beta-Si3N4, silicon-hydrogen pair (Si_N–H_i), N site surrounded by 3 Si atoms averaging 1.74 Å away, m_tot(q = +1) = 1 μB, m_tot(q = 0) = 0 μB by r2SCAN (remark: one charge is never the lowest (negative U); such values missed their lab check) => full width at half maximum of the emission band at 0 K for electron capture at charge +1 0.59 eV
unpassivated Si(111)-2×2 with adatoms and rest atoms, etch step CF4(g) → CF3 (on 1 Si) + F (on 1 Si), with the surface's Si-Si parted (CF4 breaking its C-F bond), A = 1.54 nm² per surface cell by transition-state theory on HSE06-D3(BJ)//r²SCAN+rVV10 (remark: not checked against measurements; a spin crossing wasn't calculated) => log10(rate/s⁻¹) per free site, from the gas at 1 Torr and 25 °C -24.5, log10(rate/s⁻¹) per free site, from the gas at 1 Torr and 250 °C -12.5, log10(rate/s⁻¹) per free site, from the gas at 1 Torr and 600 °C -6.0, log10 of the unimolecular rate constant in s⁻¹ at 25 °C, adsorbed state to transition state -16.9, log10 of the unimolecular rate constant in s⁻¹ at 250 °C, adsorbed state to transition state -4.2
wurtzite GaN (space group P63mc), Zn on Ga's site next to a vacancy of N, net spin 1 μB at charge +1 and 0 μB at charge 0 by r2SCAN (remark: one charge is never the lowest (negative U); from an extrapolated curve; such values missed their lab check) => E(q = +1, R_eq of q = 0) − E(q = +1, R_eq of q = +1) 0.72 eV, HR factor, q = +1, starting at the q = 0 geometry 30
α-cristobalite SiO2(101) surface with 4.9 single silanol groups per nm², band of the O-H stretch of hydrogen-bonded OH bonded to Si (the lower in wavenumber of 2 such; one mode per cell) at the reacting site after the step Hf-O-H* + GaMe3 → Hf-O-GaMe2* + CH4 (earlier: HfCl4 binds at O-H and loses Cl as HCl, then H2O replaces the grafted group's Cl with OH, releasing HCl (three times)), A_cell = 1.6 nm² by r²SCAN+rVV10 (remark: such values missed their lab check in r2SCAN+rVV10; the product may have lower forms) => harmonic frequency ω 3046 cm^-1, harmonic vibrational frequency upon H-to-D isotopic substitution 2232 cm^-1
Cl elimination from adsorbed cyclo[CH(SiCl3)CHCHCHCH] to adsorbed cyclo[CH(SiCl2)CHCHCHCH] plus adsorbed Cl on the Si-terminated Mo5Si3(110) surface by rev-vdW-DF2 (remark: this method missed its lab check) => E_a from the adsorbed reactant 0.99 eV, saddle-point energy with respect to the gaseous reactant -0.71 eV
Ga-Zn-O in the amorphous phase (Ga:Zn at. ratio 2:1), Zn atom (bonded to 4 O; 3.28 Å from the defect) at interstitial H (charge -1; as H on metal; nearest metals Ga at 1.6 Å, Zn at 2.1 Å, Ga at 2.3 Å, Ga at 2.9 Å and Ga at 3.1 Å) by LAK on r²SCAN geometries (remark: such values missed their lab check; a learned potential made the glass; usually not the lowest form at this charge; includes a lasting rearrangement of the glass) => ⁶⁷Zn NQCC (C_Q) 30.3 MHz
one Mo adatom at the triangular-microfaceted B step of the Re(0001) surface by transition-state theory on RPBE with r²SCAN+rVV10's prefactor (remark: the same calculation in r2SCAN+rVV10 missed its lab check on barriers) => hop frequency per pathway along the bottom of the step at 25 °C 5.1e+07 s⁻¹, hop frequency per pathway along the bottom of the step at 100 °C 4.4e+08 s⁻¹, hop frequency per pathway along the bottom of the step at 250 °C 5e+09 s⁻¹, hop frequency per pathway along the bottom of the step at 400 °C 1.9e+10 s⁻¹
F-43m GaSb containing 5.5×10²⁰ cm⁻³ of P_Sb defects (3.12% of Sb sites), non-SOC calculation, ordered array of charge-neutral dopants, undoped r2SCAN+rVV10 cell parameters by LAK on r²SCAN geometries (remark: not checked against measurements) => CB velocity ratio (doped/undoped, corrected for zone folding, at the E_F expected for 1 e⁻ per dopant) 0.97, Bloch spectral weight of the unfolded CB where E_F would lie if each dopant donated one electron 89 %, relative P weight in conduction-band states at the one-electron-per-dopant filling level 3.1 %, pre-doping CB weight on the replaced atom at E_F for 1 e⁻ per dopant 1.6 %
In-Ga-Zn oxide (amorphous, 2:1:3 metal atomic ratio), O atom (bonded to 1 In and 4 Zn; 3.89 Å from the defect) at an O vacancy (charge 0; the missing O was bonded to 2 In and 2 Zn; nearest metals Zn at 1.4 Å, In at 1.8 Å, Zn at 1.9 Å, In at 2.5 Å and In at 3.5 Å) by r2SCAN (remark: such values missed their lab check; a learned potential made the glass) => ¹⁷O quadrupolar coupling constant C_Q 1.73 MHz, asymmetry η_Q of the quadrupole coupling tensor 0.85
isolated Si atom on free-standing pristine single-layer 1H-WSe2 by HSE06-D3(BJ) on r²SCAN+rVV10 geometries (remark: r2SCAN+rVV10 missed the one such barrier measured; bonds of the sheet break open; new bonds form within the sheet; a trap on the path costs more to leave; the atom probably desorbs more easily than it passes; assumes that the spin changes freely; partly strain, at r2SCAN+rVV10's lattice constant) => penetration barrier through the sheet from the landing site 1.18 eV
B- and P-doped silica glass with B:P:Si = 3:2:14 (simulated as Si28B6P4O75), reaction Si-O + CH3OH → Si-OCH3 + H-O of one molecule with one Si-O bond, at one 1.66 Å bond selected for a low transition-state energy, attacked Si coordinated by 4 O, leaving O by 1 P and 1 Si, Si–O–P angle 123° by PBE0-D3(BJ) on r²SCAN+rVV10 geometries (remark: not checked against measurements; the glass is a bond-switching model; other bonds change too; includes a lasting rearrangement of the glass) => insertion energy of the intact molecule from the gas phase to a site beside the bond in the empty glass -0.54 eV
AgCl(100), reaction Ag* + Cl* + pyridine(g) → Ag vacancy + AgCl(py)(g) (py = pyridine) at a top Ag atom (originally bonded to 4 Cl), 1.81 nm² cell by ωB97M-V//r²SCAN+rVV10 (remark: not checked against measurements; the whole slab distorted, so it may not be the real surface) => overall reaction energy per removed atom 1.81 eV
(10-14) NiCl2 surface, top Ni atom (originally bonded to 5 Cl) carrying 2 CH3COO (the surface has 2 Cl fewer), A = 1.44 nm² per surface cell by r²SCAN+rVV10 => Bader charge of the Ni atom 1.22 e, total net charge on the ligands (Bader) -1.27 e, outward displacement of the Ni atom 0.04 Å, shortest bond distance from the Ni atom to the surface 2.33 Å, residual coordination number of the Ni atom to the surface 3
[Hf(C3H2O4)(OH)(H2O)5]⁺(aq), square antiprismatic, singlet, ligand bound by 2 carboxyl O; ligand, in any protonation state: malonate by B3LYP-D4/C-PCM with no outer waters => minimum Hf–O_carboxyl bond distance 2.155 Å, longest Hf–O(carboxyl) bond length 2.160 Å, length of the Hf–O(H) bond 2.025 Å, shortest Hf–O(aqua) bond length 2.255 Å, Hf–H2O bond length (max) 2.336 Å
one hydrogen atom on free-standing monolayer hexagonal BN with a Stone–Wales defect, relaxed defect not equivalent on both faces, the upper face chosen by convention by transition-state theory on rev-vdW-DF2 on r²SCAN+rVV10 geometries (remark: not checked against measurements; the atom heals the defect; the atom probably desorbs more easily than it passes; rough, by a factor of ten or more; no tunnelling) => log10 k_pen (s⁻¹), from where it lands from above, 25 °C -11.7, log10 k_pen (s⁻¹), from where it lands from above, 400 °C 2.2
F-43m InSb containing 9.0×10²⁰ cm⁻³ of N_Sb defects (6.25% of Sb sites), non-SOC calculation, ordered array of charge-neutral dopants, undoped r2SCAN+rVV10 cell parameters by r2SCAN (remark: not checked against measurements; the doped cell's gap is inverted; the doped cell is a semimetal) => ΔE of the lowest split CBM level (doped minus undoped) -0.793 eV, spectral weight carried by the lowest level arising from the conduction-band-edge splitting 67 %, energy shift on doping of the second-lowest component of the split conduction band minimum 1.367 eV, spectral weight of the second-lowest level of the split conduction band edge 27 %
Al1 C1 Ti2 (space group #194), phosphorus diffusing interstitially, fastest diffusion direction, in the (001) plane, p(PH3) = p(H2) = 1 bar, assuming a dilute solution and no compound formation by PBEsol + harmonic transition-state theory on rescaled r²SCAN geometries and vibrations (remark: not checked against measurements; beyond the dilute limit, so only a formal value) => log₁₀ of the permeability Φ (atoms m⁻¹ s⁻¹) at 100 °C 27.2, log₁₀ of the permeability Φ (atoms m⁻¹ s⁻¹) at 400 °C 25.4, log₁₀ of the permeability Φ (atoms m⁻¹ s⁻¹) at 800 °C 24.8
F at the Σ17 (410)[001] symmetric-tilt GB of fcc Cu, substituted for Cu, areal solute concentration 1.26 atoms/nm² by r2SCAN => shortest F–Cu interatomic distance 2.05 Å, net atomic charge of the F solute from Bader analysis -0.77 e, segregation-induced normal expansion of the grain boundary, relative to the undecorated boundary -0.03 Å
monoclinic HfO2(-111) bearing 2.3 terminal OH and 2.3 bridging OH per nm² (hydroxylated), reaction O-H* + TaF5 → O-TaF4* + HF (first ligand exchange), lateral cell size 1.31 nm² by HSE06-D3(BJ)//r²SCAN+rVV10 (remark: r2SCAN+rVV10 missed its lab check on barriers; a higher saddle may lie on the way; a lower path may exist) => transition-state energy above the adsorbed reactants 1.25 eV, energy of the activated complex with the isolated reactants taken as zero -2.42 eV, reverse reaction barrier, measured from an intermediate 0.73 eV, overall energy barrier including desorption (largest rise from any state to a subsequent one) 1.76 eV
Ir (space group Fm-3m), cleavage through a sheet of Sc on Ir sites in the (111) plane, 3.91 Sc per nm² or 1 per 4 primitive cells of the plane, neutral cell, cut between atomic planes 2.22 Å apart by RPBE on rescaled r²SCAN geometries (remark: the same calculation in r2SCAN missed its lab check) => change in relaxed ideal work of fracture per Sc atom (energy at the new surface minus that in the bulk, negative if embrittling) -0.24 eV, relative change in relaxed W_sep vs. the pure crystal -3.6 %
Rh(111) (clean), band of the rock of CH3 bonded to Al and Rh (the lower in wavenumber of 2 such; one mode per cell) at the reacting site before the step Cl* + AlMe2* → AlMe2Cl (earlier: AlMe2Cl monomer dissociates at its bond to Cl), A_cell = 1.0 nm² by rev-vdW-DF2 (remark: such values missed their lab check in r2SCAN+rVV10) => harmonic frequency ω 599 cm^-1
S-substituted tetragonal HfO2 (P42/nmc) with S on 6.25% of the anion sites, fully relaxed Hf32O60S4 supercell by HSE06 on r²SCAN+rVV10 geometries (remark: not checked against measurements; the tetragonal cell is distorted, and is tetragonal only on average) => HOMO energy relative to the polar Pca2_1 phase, anion-aligned -0.55 eV, E_CBM − E_CBM(polar Pca21 phase), aligned at the anions -0.12 eV
cubic BP, nickel replacing boron, charge state +1, free-carrier scattering neglected by r²SCAN + T-matrix and Boltzmann transport (remark: this method missed its lab check on dopants that give free carriers; rough, as its electronic state depends on the k-points) => defect density required to reduce the lattice thermal conductivity by 10% at 300 K 6.4e+17 cm^-3, defect density required to reduce the lattice thermal conductivity by 50% at 300 K 1.5e+19 cm^-3
In-Ga-O in the amorphous phase (In:Ga at. ratio 2:1), Ga atom (bonded to 4 O; 3.32 Å from the defect) at an O vacancy holding one H (charge +1; as H on metal; the missing O was bonded to 4 In; nearest metals In at 2.1 Å, In at 2.1 Å, In at 2.4 Å, In at 2.5 Å and Ga at 3.4 Å) by r2SCAN (remark: such values missed their lab check; a learned potential made the glass) => ⁷¹Ga quadrupole coupling constant (C_Q) 23.9 MHz, asymmetry η_Q of the quadrupole coupling tensor 0.61
activated complex through which RhCl3 and GeH4 exchange ligands in the gas phase to form RhHCl2 and GeH3Cl, step 1 of 2 on the singlet surface by ωB97X-D3(BJ) => Ge-Cl internuclear distance for the bond formed in going from reactants to products 2.95 Å, Mayer bond index of the Ge-Cl bond that the reaction creates 0.09
In-Ga-Zn oxide (amorphous, 2:3:1 metal atomic ratio), O atom (neighbours Ga at 1.81 Å (which has 4 O), Zn at 1.90 Å (4 O), Zn at 2.00 Å (3 O); 3.02 Å from the defect) at an O vacancy (charge 0; the missing O was bonded to 2 In, 1 Ga and 1 Zn; nearest metals Zn at 1.4 Å, In at 1.8 Å, In at 2.3 Å, Ga at 2.7 Å and Ga at 3.8 Å) by HSE06 on r²SCAN geometries (remark: such values missed their lab check; a learned potential made the glass) => ¹⁷O quadrupolar coupling constant C_Q 4.73 MHz, asymmetry η_Q of the quadrupole coupling tensor 0.24
amorphous InGaZnO4, Ga atom (bonded to 4 O; 3.96 Å from the defect) at an O vacancy holding one H (charge -1; as H on metal; the missing O was bonded to 2 In, 1 Ga and 1 Zn; nearest metals In at 1.8 Å, Zn at 1.9 Å, Ga at 2.3 Å, In at 2.6 Å and Zn at 3.0 Å) by LAK on r²SCAN geometries (remark: such values missed their lab check; a learned potential made the glass; it may ionize in a larger cell; metals trap two of the electrons, and in HSE06 such forms are almost never as stable as charge +1) => ⁷¹Ga quadrupole coupling constant (C_Q) 26.5 MHz
Al(111) (clean), band of the bend of CH bonded to two C and Ru (the 6th highest in wavenumber of 6 such; 3 modes per cell) at the reacting site after the step RuCp2 → Ru(C5H5)* + C5H5*, A_cell = 1.1 nm² by r²SCAN+rVV10 (remark: such values missed their lab check in r2SCAN+rVV10; the product may have lower forms) => min. harmonic freq. in the band 794 cm^-1, ω_harm (highest mode of the band) 816 cm^-1
monoclinic HfO2(001) slab confined between the (001) faces of two Ti3AlC electrodes, Ti atom (bonded to 2 C at 2.02 Å, 1 F at 2.14 Å and 2 Al at 2.77 to 2.88 Å; bonded to the added F; 2.1 Å into the electrode from the electrode's other outer plane) at interstitial F (4.1 Å into the electrode from the electrode's outer plane) in a stack by PBEsol ΔSCF on r²SCAN geometries (remark: atoms' shifts narrowly missed their lab check; one small model of the interface; the stack's own moments are left out) => Ti 2p3/2 core-electron binding energy (CEBE) from the Fermi level, with one-line calibration to experiment 454.65 eV, Ti 2p binding energy shift with respect to the average peak position within the electrode without the defect 0.06 eV, initial-state (IS) core-level shift ΔE_IS of Ti 2p, with the mean binding energy inside the electrode of the defect-free system taken as zero 0.02 eV, Ti 2p CLS, final-state part (ref. electrode interior mean, no defect) 0.04 eV
SiO2 on the (0001) and (000-1) surfaces of 4H-SiC, Si atom (bonded to 3 C at 1.84 to 1.85 Å; 2.2 Å from the defect's centre; 1.2 Å into the 4H-SiC from the interface at the Si face (0001) of 4H-SiC) at an O vacancy with added F (charge 0; spin moment 1 μB; 1.0 Å into the amorphous SiO2 from the interface at the Si face (0001) of 4H-SiC) in a stack by r²SCAN ΔSCF on HSE06 geometries (remark: atoms' shifts narrowly missed their lab check; one small model of the interface; the mean of any spin-split line; the frozen core made Si's shifts 12% too large in test molecules) => Si 2p core-level shift relative to the mean binding energy inside defect-free 4H-SiC -0.09 eV
adsorbate-free InP(110), reaction In(CH3)3(g) → In(CH3)2* + CH3* (dissociative adsorption; In(CH3)2 goes to the P atom and CH3 to the In atom) at two top atoms that face each other across a trough (bare In and bare P), lateral cell size 1.47 nm² by rev-vdW-DF2//r²SCAN+rVV10 (remark: r2SCAN+rVV10 missed its lab check on barriers; a barrierless path may exist; a higher saddle may lie on the way; a lower path may exist; the saddle covers only a later part of the step; the saddle covers only part of the step; the saddle may be that of another motion) => backward energy barrier 0.08 eV
CoH(PF3)4(ads) → CoH(PF3)3(ads) + PF3(ads) on mixed-terminated (Co/Si) CoSi2(110) by r²SCAN+rVV10//rev-vdW-DF2 (remark: the same calculation in rev-vdW-DF2 missed its lab check) => E_a from the adsorbed reactant 1.68 eV, saddle-point energy with respect to the gaseous reactant 1.03 eV